First-principles data

Within r²SCAN, Pb$_2$TmNa [P4/mmm, tetragonal] is found to have a density of 9.01 g/cm³, an energy above competing phases of 28 meV/atom and a states at Fermi level of 0.30 per eV per atom.

Li$_3$ScB$_2$O$_6$ [C2, monoclinic] was studied in r²SCAN, where its net magnetic moment equals 0.00 μB/atom.

Within r²SCAN, PbSr$_3$O$_4$ [R3m, rhombohedral] is found to have a mean electron effective mass of 1.06 m_e.

Within r²SCAN, AlZn$_2$NaTe$_4$ [I$\bar{4}$, tetragonal] is found to have a theoretical band gap of 1.62 eV.

Within Boltzmann equation in r²SCAN, ThCu$_2$Ba$_2$S$_5$ [C2/m, monoclinic] is found to have a mean lattice thermal conductivity at 300 K by the Boltzmann equation in r2SCAN of 1.89 W/(m K).

Within r²SCAN, Al$_2$MgTe$_2$S$_2$ [P$\bar{3}$m1, trigonal] is found to have a hole mass in the heaviest direction of 7.04 mₑ, a density-of-states mass of the holes of 2.35 mₑ, a holes' distance to the next band at their edge of 0.00 eV, a holes' least distance to the next band, among the states near their edge of 0.00 eV and a complexity factor of the electrons of 10.5.

Au$_4$AgSr [F$\bar{4}$3m, cubic] was studied in isotropic Eliashberg theory in PBEsol, where its superconducting temperature by isotropic Eliashberg theory equals 0.0 K.

Within r²SCAN, Na2SrCdSb2 [Pmc21] is found to have a density of 4.58 g/cm³, an energy above competing phases of -32 meV/atom and a cohesive energy of 2.46 eV/atom.

Rh$_3$La$_2$Ge$_4$ [Cmcm, orthorhombic] was studied in a learned potential, quasi-harmonic to first order, on a structure that the potential relaxed and DFT didn't, where its thermal expansion along c at 300 K by a learned potential equals 9.9 10⁻⁶/K.

Within r²SCAN+rVV10, Pb$_2$Cs$_2$ClF$_5$ [Imm2, orthorhombic] is found to have a lowest optical vibration at Γ of 38 cm⁻¹, a highest vibration at Γ, with the longitudinal shift of 409 cm⁻¹ and a mean frequency of the polar vibrations of 70 cm⁻¹.

Na3PS4 [I-43m] was studied in optB86b-vdW, where its net magnetic moment equals 0.00 μB/atom.

KVF$_6$ (potassium hexafluorovanadate(V)) [R$\bar{3}$, rhombohedral] was studied in r²SCAN, where its net magnetic moment equals 0.00 μB/atom.